Simulation summary

## C10H6Cl2N2O4 (P-1), -1% biaxial strain in the (001) plane
HSE06+D3(BJ) results
computed Eg: 2.40 eV

## cesium gold sulfide CsAuS2 (Cmcm)
TPSS results
cell volume per atom: 39.4 Å³/atom